Calculated properties

r2SCAN-D4/SMD//B3LYP-D4 predicts that the aqueous cleavage of the Al-O bond of Al(OH)2(H2O)-OSi(OH)3 (a cluster model of a silicate of Al) by HO2⁻ (keeping its O-O bond) (extra explicit waters: 3, etchant: 1 M, path: new group binds to the metal first) (remark: this method missed its lab check; includes the metal's uptake of water; the metal may hold too few waters; forms with a further bridge, which can be much lower, were left out) has a product-complex free energy at 25 °C, referenced to the free reactants of -47.5 kJ/mol.

ωB97M-V/SMD//B3LYP-D4 predicts that the aqueous cleavage of the Si-Ge bond of Si(GeH3)(OH)2-GeH3 (a cluster model of SiGe) by HF2⁻ (no further explicit waters, etchant at 1 mol/L, associative path) (remark: this method missed its lab check; with so few waters the separated reactants lie too high, so the etchant seems too reactive) has a product-complex free energy at 25 °C, referenced to the free reactants of -92.4 kJ/mol.

ωB97M-V/SMD//B3LYP-D4 gives the H3PO4-aided Si-O hydrolysis step in the aqueous etching of borosilicate glass (cluster model Si(OH)3-OB(OH)2) (associative attack at 1 molar etchant, with 3 more water molecules included explicitly) (remark: this method missed its lab check) a product-complex free energy at 25 °C, referenced to the free reactants of 30.0 kJ/mol.

PBE0-D3(BJ)/SMD//B3LYP-D4 gives HF-mediated Si–N bond breaking with H3O⁺ participation in the Si(NHSiH3)2F-NHSiH3 cluster model of SiN_x in aqueous media (reactants plus 3 explicit H2O, preformed etchant complex conc. 1 M, associative mechanism) (remark: this method missed its lab check) a product-complex free energy at 25 °C, referenced to the free reactants of -65.2 kJ/mol.

LC-ωPBE-D3(BJ)/SMD//B3LYP-D4 gives the aqueous cleavage of the Si-F bond of Si(OSiH3)2(OH)-F (a cluster model of fluorinated SiO2) by water (3 further explicit waters, in pure water, associative path) (remark: this method missed its lab check) a product-complex free energy at 25 °C, referenced to the free reactants of 25.5 kJ/mol.

ωB97M-V/C-PCM//B3LYP-D4 predicts that the cleavage of the Si–N bond of the silicon nitride cluster model SiF3-NH2 by H3PO4 in aqueous solution (associative attack at 1 molar etchant, with 3 more water molecules included explicitly) (remark: this method missed its lab check) has a product-complex free energy at 25 °C, referenced to the free reactants of -77.5 kJ/mol.

r2SCAN-D4/SMD//B3LYP-D4 gives the breaking of the Si-O bond in a cluster model of SiO2, Si(OH)2F-OSi(OH)3, on reaction with HF in the aqueous phase (associative attack at 1 molar etchant, with 3 more water molecules included explicitly) (remark: this method missed its lab check) a product-complex free energy at 25 °C, referenced to the free reactants of 7.3 kJ/mol.

r2SCAN-D4/SMD//B3LYP-D4 gives acid attack by aqueous H3O⁺ on the silicon nitride model cluster Si(NH2)2F-NHSiH3 with hydrolysis of its Si–N bond (associative attack at 1 molar etchant, with 4 more water molecules included explicitly) (remark: this method missed its lab check) a product-complex free energy at 25 °C, referenced to the free reactants of -110.2 kJ/mol.

DLPNO-CCSD(T)/CBS//B3LYP-D4 plus ωB97M-V/SMD solvation gives the aqueous cleavage of the Si-Ge bond of SiH2F-GeH3 (a cluster model of SiGe) by F⁻ (3 further explicit waters, etchant at 1 mol/L, associative path) (remark: this method missed its lab check) a product-complex free energy at 25 °C, referenced to the free reactants of -85.8 kJ/mol.

LC-ωPBE-D3(BJ)/SMD//B3LYP-D4 gives the aqueous etch step in which acetic acid breaks the Ta-O bond of the Ta2O5 model cluster TaO(OH)2-OTaO(OH)2 (extra explicit waters: 3, etchant: 1 M, path: new group binds to the metal first) (remark: this method missed its lab check; includes the metal's uptake of water; the metal may hold too few waters; forms with a further bridge, which can be much lower, were left out) a product-complex free energy at 25 °C, referenced to the free reactants of -59.4 kJ/mol.

DLPNO-CCSD(T)/CBS//B3LYP-D4 plus ωB97M-V/SMD solvation predicts that the wet-etch reaction in which aqueous F⁻ breaks the Si-Si bond of silicon modeled as a Si(OH)3-SiH3 cluster (associative attack at 1 molar etchant, with 4 more water molecules included explicitly) (remark: this method missed its lab check) has a product-complex free energy at 25 °C, referenced to the free reactants of -91.3 kJ/mol.

LC-ωPBE-D3(BJ)/SMD//B3LYP-D4 predicts that the aqueous cleavage of the Si-O bond of Si(OH)2(O⁻)-OSiH3 (a cluster model of SiO2 in an alkali) by water (helped by H3PO4) (3 further explicit waters, etchant at 1 mol/L, associative path) (remark: this method missed its lab check) has a product-complex free energy at 25 °C, referenced to the free reactants of -42.7 kJ/mol.

r2SCAN-D4/SMD//B3LYP-D4 gives F⁻ attack in aqueous solution that breaks the Si–Si bond of Si(OH)2-Si on a (100)-type edge of a ten-atom silicon cage passivated with hydrogen (associative attack at 1 molar etchant, with 3 more water molecules included explicitly) (remark: this method missed its lab check) a product-complex free energy at 25 °C, referenced to the free reactants of -60.8 kJ/mol.

LC-ωPBE-D3(BJ)/SMD//B3LYP-D4 gives attack by H2O2, with retention of its O–O bond, that ruptures the Al–O bond of an Al(OH)F(H2O)-OAl(OH)2(H2O) cluster representing Al2O3 in aqueous medium (extra explicit waters: 3, etchant: 1 M, path: new group binds to the metal first) (remark: this method missed its lab check; includes the metal's uptake of water; the metal may hold too few waters; forms with a further bridge, which can be much lower, were left out) a product-complex free energy at 25 °C, referenced to the free reactants of 19.7 kJ/mol.

ωB97M-V/C-PCM//B3LYP-D4 predicts that the B-O bond-breaking reaction in wet etching of borosilicate glass (modeled as a B(OH)2-OSi(OH)3 cluster) by aqueous NH3 (associative attack at 1 molar etchant, with 3 more water molecules included explicitly) (remark: this method missed its lab check) has a product-complex free energy at 25 °C, referenced to the free reactants of 18.1 kJ/mol.

r2SCAN-D4/SMD//B3LYP-D4 predicts that aq. H2O2 oxidation of Ge(OH)2F-SiH3 (Ge-Si bond, SiGe cluster model) (extra explicit H2O: 3, etchant: 1 mol/L, reaction type: multistep oxidation) (remark: this method missed its lab check) has a product-complex free energy at 25 °C, referenced to the free reactants of -417.1 kJ/mol.

r2SCAN-D4/SMD//B3LYP-D4 gives the Si–F bond-breaking reaction in the aqueous acid hydrolysis of Si(OH)F2-F by H3O⁺ (associative attack at 1 molar etchant, with 3 more water molecules included explicitly) (remark: this method missed its lab check; probably too high, as the hydronium must stay beside the bond) a product-complex free energy at 25 °C, referenced to the free reactants of 53.4 kJ/mol.

r2SCAN-D4/SMD//B3LYP-D4 predicts that Si–Si scission by H2O(l) at SiF2-Si in a Si(100) cluster model (edge site, H-terminated Si10 cage) (associative reaction in pure water with 3 more waters included explicitly) (remark: this method missed its lab check) has a product-complex free energy at 25 °C, referenced to the free reactants of -77.4 kJ/mol.

ωB97M-V/SMD//B3LYP-D4 predicts that aqueous Si–H oxidation of Si(OH)F2-H with peracetic acid as the oxidant (extra explicit H2O: 3, etchant: 1 mol/L, reaction type: multistep oxidation) (remark: this method missed its lab check) has a product-complex free energy at 25 °C, referenced to the free reactants of -436.9 kJ/mol.

LC-ωPBE-D3(BJ)/SMD//B3LYP-D4 gives the neutral hydrolysis of the B–O bond of the borosilicate glass model cluster B(OH)F–OSi(OH)3 in water (associative reaction in pure water with 3 more waters included explicitly) (remark: this method missed its lab check) a product-complex free energy at 25 °C, referenced to the free reactants of 11.4 kJ/mol.

PBE0-D3(BJ)/SMD//B3LYP-D4 gives the breaking of the Si-Ge bond in a cluster model of SiGe, SiH2(OH)-GeH3, on reaction with HF2⁻ in the aqueous phase (associative attack at 1 molar etchant, with 3 more water molecules included explicitly) (remark: this method missed its lab check) a product-complex free energy at 25 °C, referenced to the free reactants of -69.9 kJ/mol.

LC-ωPBE-D3(BJ)/SMD//B3LYP-D4 gives the aqueous cleavage of the Si-Si bond of SiH2(SiH3)-SiH3 (a cluster model of silicon) by NH2O⁻ (3 further explicit waters, etchant at 1 mol/L, associative path) (remark: this method missed its lab check) a product-complex free energy at 25 °C, referenced to the free reactants of -48.4 kJ/mol.

ωB97M-V/C-PCM//B3LYP-D4 gives Ge–O bond breaking by HCl(aq) in the oxide of SiGe modeled as a Ge(OH)3-OSiH3 cluster (reactants plus 3 explicit H2O, preformed etchant complex conc. 1 M, associative mechanism) (remark: this method missed its lab check) a product-complex free energy at 25 °C, referenced to the free reactants of 12.6 kJ/mol.

ωB97M-V/SMD//B3LYP-D4 predicts that Si(OSiH3)2(GeH3)-GeH3 + HF2⁻(aq) (Si–Ge cleavage, cluster model of SiGe under native oxide) (associative attack at 1 molar etchant, with 3 more water molecules included explicitly) (remark: this method missed its lab check) has a product-complex free energy at 25 °C, referenced to the free reactants of -106.0 kJ/mol.

DLPNO-CCSD(T)/CBS//B3LYP-D4 plus ωB97M-V/SMD solvation predicts that HF2⁻-mediated Si–N bond breaking in the Si(OH)2F-NHSiH3 cluster model of silicon nitride in water (associative attack at 1 molar etchant, with 3 more water molecules included explicitly) (remark: this method missed its lab check) has a product-complex free energy at 25 °C, referenced to the free reactants of -42.3 kJ/mol.

ωB97M-V/SMD//B3LYP-D4 gives the cleavage of the Si–N bond of the silicon nitride cluster model Si(NH2)3-NHSi(NH2)3 by H3PO4 in aqueous solution (associative attack at 1 molar etchant, with 3 more water molecules included explicitly) (remark: this method missed its lab check) a product-complex free energy at 25 °C, referenced to the free reactants of -105.7 kJ/mol.

PBE0-D3(BJ)/SMD//B3LYP-D4 predicts that the aqueous cleavage of the Si-O bond of Si(OH)3-OSi(OH)3 (a cluster model of SiO2) by water (helped by NH4⁺) (associative attack at 1 molar etchant, with 3 more water molecules included explicitly) (remark: this method missed its lab check) has a product-complex free energy at 25 °C, referenced to the free reactants of 18.6 kJ/mol.

r2SCAN-D4/SMD//B3LYP-D4 predicts that the aqueous cleavage of the Si-Ge bond of SiH(GeH3)(OH)-GeH3 (a cluster model of SiGe) by F⁻ (3 further explicit waters, etchant at 1 mol/L, associative path) (remark: this method missed its lab check) has a product-complex free energy at 25 °C, referenced to the free reactants of -48.6 kJ/mol.

ωB97M-V/SMD//B3LYP-D4 predicts that the breaking of the Si-Ge bond in a cluster model of SiGe, SiHF2-GeH3, on reaction with HF2⁻ in the aqueous phase (associative attack at 1 molar etchant, with 3 more water molecules included explicitly) (remark: this method missed its lab check) has a product-complex free energy at 25 °C, referenced to the free reactants of -131.3 kJ/mol.

ωB97M-V/SMD//B3LYP-D4 predicts that the Si–Si bond-breaking reaction of F⁻ with Si(SiH3)(SnH3)(OH)-SiH3, a cluster model for SiGeSn, in water (associative attack at 1 molar etchant, with 3 more water molecules included explicitly) (remark: this method missed its lab check) has a product-complex free energy at 25 °C, referenced to the free reactants of -54.2 kJ/mol.

ωB97M-V/SMD//B3LYP-D4 gives the aqueous-phase indium–arsenic bond oxidation of In(OH)2(H2O)-AsH2 (a model cluster for InAs) with H2O2 as the oxidizing agent and H3O⁺ present (+3 explicit H2O, [preassociated etchant] = 1 M, stepwise oxidation) (remark: this method missed its lab check; includes the metal's uptake of water; the metal may hold too few waters) a product-complex free energy at 25 °C, referenced to the free reactants of -345.1 kJ/mol.

ωB97M-V/C-PCM//B3LYP-D4 gives the breaking of the Si–N bond by an aqueous F⁻ ion in a Si(NHSiH3)(OSiH3)(OH)-NHSiH3 cluster representing silicon oxynitride (associative attack at 1 molar etchant, with 3 more water molecules included explicitly) (remark: this method missed its lab check) a product-complex free energy at 25 °C, referenced to the free reactants of -4.7 kJ/mol.